Task: estimate the DD-PBE0 on HSE06 geometries result for C on N's site next to interstitial O in β-Si3N4 (P63/m) (charge 0, spin 1/2, on the N site with 3 Si at a mean 1.74 Å, about Cs symmetry, nucleus: Si with 3 N at 1.72 to 1.73 Å and 1 C at 1.89 Å, 2.54 Å from the atom with the most spin, mean of 2 alike).
Answer: site spin magnetisation (Voronoi-cell integration) 0.052 electrons

Q: What does PBEsol on HSE06 geometries give for Zn on Si's site next to Zn on Si's site in diamond cubic Si (Fd-3m) (charge +1, spin 1/2, about C2h symmetry, nucleus: Si with 4 Si at 2.35 to 2.36 Å, 5.9 Å from the atom with the most spin, mean of 4 alike) (remark: probably depends on the cell's size; sensitive to the k-mesh)?
A: The site spin magnetisation (Voronoi-cell integration) is 0.007 electrons.

Task: estimate the r2SCAN on HSE06 geometries result for Ir on Si's site in alpha-quartz SiO2 (P3221) (charge +2, spin 1/2, about C2 symmetry, nucleus: Si with 4 O at 1.58 to 1.74 Å, 3.23 Å from the atom with the most spin, mean of 2 alike).
Answer: site spin magnetisation (Voronoi-cell integration) 0.000 electrons

Task: estimate the DD-PBE0 on HSE06 geometries result for a Si(i) center in 4H-silicon carbide (4H polytype, charge -1, spin 1/2, about C1 symmetry, nucleus: Si with 2 C at 1.84 to 1.87 Å and 4 Si at 2.04 to 2.55 Å, part of the defect, 2.04 Å from the atom with the most spin) (remark: this charge is never the stable one).
Answer: site spin magnetisation (Voronoi-cell integration) 0.027 electrons

Task: estimate the HSE06 hybrid DFT result for C(O)-C(O) in m-hafnium oxide (charge -1, spin 1/2, on the O site with 4 Hf at a mean 2.20 Å and the O site with 3 Hf at a mean 2.08 Å, about C1 symmetry, nucleus: Hf with 5 O at 2.03 to 2.46 Å and 2 C at 2.12 to 2.17 Å, 2.17 Å from the atom with the most spin).
Answer: site spin magnetisation (Voronoi-cell integration) 0.013 electrons and integrated d spin density inside the atomic PAW sphere 0.009 electrons

Task: estimate the r2SCAN on HSE06 geometries result for C(N)-Vac(O) in orthorhombic disilicon dinitride oxide (Si2N2O) (Cmc21) (charge +2, spin 1/2, about C1 symmetry, nucleus: Si with 1 O at 1.62 Å and 3 N at 1.71 to 1.74 Å, 4.46 Å from the atom with the most spin).
Answer: site spin magnetisation (Voronoi-cell integration) 0.004 electrons